Simulation summary

At the a mean-field microkinetic model on optB88-vdW//rev-vdW-DF2 (worse than guessing on published processes) level, thermal atomic layer deposition of CoSi on the Co/Si-terminated CoSi(100) surface using sequential pulses of Co(iPr-DAD)2, SiCl4 and H2 (doses: 10 Pa for 2 s then 100 Pa for 10 s then 100 Pa for 10 s, with 5 s purges, iPr-dad: 1,4-diisopropyl-1,4-diazabutadiene) (remark: this model missed its lab check; growth from the precursor alone may be false; the model has no sink for the precursor's carbon, so any that stays limits growth; self-limited growth) shows a net GPC (Co, 300 °C) of 1.4 atoms/nm², a net GPC (Si, 300 °C) of 1.3 atoms/nm², a net GPC (Co, 400 °C) of 1.4 atoms/nm² and a net GPC (Si, 400 °C) of 1.1 atoms/nm².

At the DD-RSH-CAM level, Ir on In's site in ZnInGaO4 in R3m shows an E_ZPL (electron capture, initial charge +2) of 2.70 eV, a dFC (electron capture, initial charge state +2) of 0.93 eV, an average phonon energy for electron capture in charge state +2 of 74 meV, a lower bound to the Huang-Rhys S factor for electron capture at a centre in charge state +2 of 12.7, a classical ΔEb for nonradiative electron capture at charge +2 of 0.83 eV and a vertical emission energy for radiative electron capture by the +2 state of 1.76 eV.

At the ωB97M-V/SMD//B3LYP-D4 level, the first transition state in the aqueous cleavage of the Si-Si bond of Si(OH)2F-SiH3 (a cluster model of silicon) by HF (3 further explicit waters, etchant at 1 mol/L, associative path; at this point: Si-F forms and 2 H transfers) shows a Wiberg bond order between the central Si and the leaving Si of 0.90, an intrinsic atomic orbital (IAO) charge on the Si center of 1.59 e, an intrinsic atomic orbital (IAO) charge of the departing silicon of 0.30 e and a Wiberg bond index (WBI) for the incipient Si–F bond of 0.17.

According to r²SCAN+rVV10, co-substituted orthorhombic HfO2 (space group Pbcn, No. 60) with 3.12% Al occupancy of the cation sites and 1.56% F occupancy of the anion sites (fully relaxed, single Hf31AlO63F SQS) (remark: not checked against measurements) has an energy referenced to the polar Pca21 structure of 51.9 meV per formula unit.

According to TASK on r²SCAN geometries, 3C-SiC (F-43m) containing 3.0×10²¹ cm⁻³ of substitutional Sb_Si (6.25% of the Si sublattice) (neutral dopants on a regular lattice, r2SCAN cell of the dopant-free crystal, SOC off) (remark: not checked against measurements) has a Fermi energy referenced to the CBM (RBA, dopant-free host, same electron density) of 1.031 eV and an electronic density of states at EF from the undoped band structure, rigidly filled with the same number of conduction electrons of 5.2e+21 per eV per cm³.

According to r²SCAN, H in an interstitial position neighboring Si-site P in beta-Si3N4 (q = -2) has a q_Bader(Si) averaged over 2 atoms 3.0 Å from the defect center of 3.08 e, a q_Bader(Si) for one atom 3.1 Å from the defect center of 3.07 e, a q_Bader(Si) for one atom 3.2 Å from the defect center of 3.09 e, a q_Bader(N) averaged over 2 atoms 3.3 Å from the defect center of -2.31 e, a q_Bader(Si) for one atom 3.4 Å from the defect center of 3.09 e and a q_Bader(N) for one atom 3.4 Å from the defect center of -2.31 e.

According to r²SCAN, O in an interstitial position neighboring F in an interstitial position in diamond-cubic Ge in No. 227 (at the measured lattice, charge +1, atom: Ge with 1 O at 1.78 Å, 1 F at 1.88 Å and 2 Ge at 2.41 Å, 1.8 Å from the defect) has a net Bader charge on Ge in the ground state of 0.95 e and a shift in the QTAIM atomic charge of Ge from its value in the defect-free crystal of 0.95 e.

At the PBE0-D3(BJ) level, the gas-phase reaction AlCl2(OH) → AlCl(OH) + Cl (remark: not checked against measurements) shows a bond strength as the dissociation enthalpy at T = 298 K of 475.6 kJ mol⁻¹ and a reaction entropy ΔSr (298 K, 1 bar) of 133 J/(mol K).